crystal  system  theory  remark  isotropic ⁶⁷Zn hyperfine coupling [MHz]  principal ⁶⁷Zn hyperfine value (smallest in size) [MHz]  principal ⁶⁷Zn hyperfine value (middle in size) [MHz]  principal ⁶⁷Zn hyperfine value (largest in size) [MHz]
Ga-Zn-O in the amorphous phase (Ga:Zn at. ratio 1:2)  Zn atom (neighbours O at 1.89, 1.96 and 2.03 Å; nearest metal Zn at 2.86 Å; 1.92 Å from the defect) at an O vacancy (charge +1; the missing O was bonded to 1 Ga and 3 Zn; nearest metals Zn at 1.6 Å, Zn at 1.9 Å, Zn at 2.2 Å, Ga at 3.2 Å and Zn at 3.2 Å)  HSE06 on r2SCAN geometries  not checked against measurements; a learned potential made the glass; the isotropic part lacks core polarization; this form is never the stable one in HSE06  162  152  156  179
amorphous InGaZnO4 of low density (5.24 g/cm³)  Zn atom (neighbours O at 1.94 and 2.00 Å; H at 1.55 Å; nearest metal In at 2.93 Å; 1.55 Å from the defect) at an O vacancy holding one H (charge 0; as H on metal; the missing O was bonded to 1 In, 1 Ga and 1 Zn; nearest metals Zn at 2.1 Å, Ga at 2.2 Å, In at 2.3 Å, Zn at 2.8 Å and In at 3.0 Å)  HSE06 on r2SCAN geometries  not checked against measurements; a learned potential made the glass; the isotropic part lacks core polarization; this form is never the stable one in HSE06  -9.5  -6.3  -10.4  -12.0
amorphous oxide with a metal composition of In:Ga:Zn = 3:1:1  Zn atom (neighbours O at 1.91, 1.94, 1.98 and 2.15 Å; H at 1.98 Å; nearest metal Zn at 2.82 Å; 1.98 Å from the defect) at an O vacancy holding two H (charge +1; as two H on metals; the missing O was bonded to 1 In and 3 Zn; nearest metals Zn at 2.0 Å, Zn at 2.1 Å, In at 2.2 Å, Zn at 2.8 Å and Zn at 3.3 Å)  LAK on r2SCAN geometries  a learned potential made the glass; the structure isn't a minimum in HSE06; the isotropic part lacks core polarization; this form is never the stable one in HSE06  -46.5  -36.9  -41.6  -61.1
amorphous In-Ga-Zn oxide (In:Ga:Zn = 1:3:6)  Zn atom (neighbours O at 1.95, 1.96, 1.96 and 2.13 Å; nearest metal Ga at 2.88 Å; 3.63 Å from the defect) at an O vacancy (charge +1; the missing O was bonded to 1 In, 2 Ga and 1 Zn; nearest metals Ga at 1.7 Å, Zn at 1.9 Å, In at 2.5 Å, Ga at 2.7 Å and Ga at 3.0 Å)  HSE06 on r2SCAN geometries  not checked against measurements; a learned potential made the glass; it may ionize in a larger cell; the isotropic part lacks core polarization; this form is never the stable one in HSE06  33.0  32.2  32.5  34.3
amorphous In-Ga-Zn oxide (In:Ga:Zn = 1:2:1)  Zn atom (neighbours O at 1.96, 1.99, 2.04 and 2.11 Å; nearest metal Ga at 2.96 Å; 4.58 Å from the defect) at an O vacancy (charge +1; the missing O was bonded to 1 In and 2 Ga; nearest metals Ga at 1.8 Å, Ga at 2.3 Å, In at 3.3 Å, In at 3.3 Å and Ga at 3.5 Å)  r2SCAN  not checked against measurements; a learned potential made the glass; the isotropic part lacks core polarization; this form is never the stable one in HSE06  9.9  9.6  10.0  10.2
amorphous In-Zn oxide (In:Zn = 1:5)  Zn atom (neighbours O at 1.92, 1.96, 2.05 and 2.11 Å; H at 2.23 Å; nearest metal Zn at 2.97 Å; 2.23 Å from the defect) at interstitial H (charge 0; as H on metal; nearest metals Zn at 1.7 Å, Zn at 2.2 Å, Zn at 2.6 Å, In at 2.6 Å and Zn at 2.6 Å)  LAK on r2SCAN geometries  a learned potential made the glass; the isotropic part lacks core polarization; this form is never the stable one in HSE06  -17.5  -16.4  -16.6  -19.4
amorphous Ga-Zn oxide (Ga:Zn = 2:1)  Zn atom (neighbours O at 1.94, 1.95 and 2.00 Å; nearest metal Ga at 2.94 Å; 2.58 Å from the defect) at an O vacancy (charge +1; the missing O was bonded to 2 Ga and 2 Zn; nearest metals Ga at 2.2 Å, Ga at 2.3 Å, Zn at 2.4 Å, Zn at 2.6 Å and Ga at 3.5 Å)  LAK on r2SCAN geometries  not checked against measurements; a learned potential made the glass; the isotropic part lacks core polarization; this form is never the stable one in HSE06  68.4  61.0  63.4  80.7
Ga-Zn-O in the amorphous phase (Ga:Zn at. ratio 1:5)  Zn atom (neighbours O at 1.88, 1.93 and 1.98 Å; H at 1.59 Å; nearest metal Ga at 2.97 Å; 1.59 Å from the defect) at interstitial H (charge 0; as H on metal; nearest metals Zn at 1.6 Å, Zn at 1.7 Å, Zn at 2.6 Å, Zn at 2.7 Å and Ga at 3.3 Å)  HSE06 on r2SCAN geometries  a learned potential made the glass; the structure isn't a minimum in HSE06; the isotropic part lacks core polarization; this form is never the stable one in HSE06  4.1  -4.1  -9.2  25.7
Ga-Zn-O in the amorphous phase (Ga:Zn at. ratio 1:1)  Zn atom (neighbours O at 1.93, 1.97 and 2.03 Å; nearest metal Ga at 2.77 Å; 1.91 Å from the defect) at an O vacancy (charge +1; the missing O was bonded to 2 Ga and 2 Zn; nearest metals Ga at 1.9 Å, Zn at 1.9 Å, Zn at 2.5 Å, Zn at 3.0 Å and Ga at 3.1 Å)  HSE06 on r2SCAN geometries  not checked against measurements; a learned potential made the glass; the isotropic part lacks core polarization; this form is never the stable one in HSE06  128  122  123  140
amorphous oxide with a metal composition of In:Ga:Zn = 1:1:2  Zn atom (neighbours O at 1.93, 1.94, 1.97 and 2.33 Å; nearest metal Zn at 2.59 Å; 2.06 Å from the defect) at an O vacancy (charge +1; the missing O was bonded to 1 Ga and 3 Zn; nearest metals Ga at 1.8 Å, Zn at 2.1 Å, Zn at 2.2 Å, Zn at 2.2 Å and In at 2.9 Å)  LAK on r2SCAN geometries  not checked against measurements; a learned potential made the glass; it may ionize in a larger cell; the isotropic part lacks core polarization; this form is never the stable one in HSE06  39.4  36.0  36.6  45.7
amorphous In-Zn oxide (In:Zn = 1:3)  Zn atom (neighbours O at 1.94, 1.96 and 1.97 Å; nearest metal Zn at 2.69 Å; 2.0 Å from the defect) at an O vacancy (charge +1; the missing O was bonded to 4 Zn; nearest metals Zn at 1.7 Å, Zn at 2.0 Å, Zn at 2.4 Å, Zn at 2.5 Å and Zn at 3.4 Å)  r2SCAN  not checked against measurements; a learned potential made the glass; the isotropic part lacks core polarization; this form is never the stable one in HSE06  162  152  156  179
amorphous oxide with a metal composition of In:Ga:Zn = 2:1:2  Zn atom (neighbours O at 1.89, 1.91 and 1.98 Å; nearest metal Ga at 2.88 Å; 1.9 Å from the defect) at an O vacancy (charge +1; the missing O was bonded to 1 In, 1 Ga and 1 Zn; nearest metals Ga at 1.7 Å, Zn at 1.9 Å, In at 2.1 Å, Zn at 3.3 Å and In at 3.4 Å)  r2SCAN  not checked against measurements; a learned potential made the glass; the isotropic part lacks core polarization; this form is never the stable one in HSE06  96.0  85.0  91.0  112
amorphous oxide with a metal composition of In:Ga:Zn = 1:3:2  Zn atom (neighbours O at 1.91, 1.93, 1.99 and 2.00 Å; nearest metal Zn at 2.74 Å; 4.83 Å from the defect) at an O vacancy (charge +1; the missing O was bonded to 2 Ga and 1 Zn; nearest metals Ga at 1.6 Å, Ga at 1.9 Å, Zn at 2.1 Å, Zn at 3.8 Å and Ga at 3.8 Å)  LAK on r2SCAN geometries  not checked against measurements; a learned potential made the glass; the isotropic part lacks core polarization; this form is never the stable one in HSE06  12.0  11.2  11.6  13.1
amorphous In-Ga-Zn oxide (In:Ga:Zn = 1:1:4)  Zn atom (neighbours O at 1.91, 1.98, 2.29 and 2.30 Å; H at 1.78 Å; nearest metal Ga at 2.87 Å; 1.78 Å from the defect) at an O vacancy holding one H (charge 0; as H on metal; the missing O was bonded to 1 Ga and 2 Zn; nearest metals Ga at 1.8 Å, Zn at 1.9 Å, Zn at 2.1 Å, Zn at 3.2 Å and Zn at 3.2 Å)  r2SCAN  not checked against measurements; a learned potential made the glass; the isotropic part lacks core polarization; this form is never the stable one in HSE06  14.7  12.2  13.7  18.3
amorphous In-Ga-Zn oxide (In:Ga:Zn = 5:1:6)  Zn atom (neighbours O at 1.93, 1.98, 2.01, 2.22 and 2.37 Å; nearest metal Zn at 3.03 Å; 3.54 Å from the defect) at interstitial H (charge 0; as H on metal; nearest metals Zn at 1.6 Å, Zn at 1.8 Å, Zn at 2.4 Å, Zn at 3.2 Å and Zn at 3.3 Å)  r2SCAN  a learned potential made the glass; the structure isn't a minimum in HSE06; the isotropic part lacks core polarization; this form is never the stable one in HSE06  -10.1  -7.9  -10.2  -12.3
amorphous oxide with a metal composition of In:Ga:Zn = 3:1:2  Zn atom (neighbours O at 1.95, 1.96, 1.98 and 2.14 Å; H at 1.73 Å; nearest metal Ga at 2.88 Å; 1.73 Å from the defect) at interstitial H (charge 0; as H on metal; nearest metals Zn at 1.7 Å, In at 2.6 Å, In at 2.7 Å, Zn at 3.0 Å and Ga at 3.0 Å)  HSE06 on r2SCAN geometries  a learned potential made the glass; the structure isn't a minimum in HSE06; the isotropic part lacks core polarization; this form is never the stable one in HSE06  -35.6  -11.3  -43.8  -51.7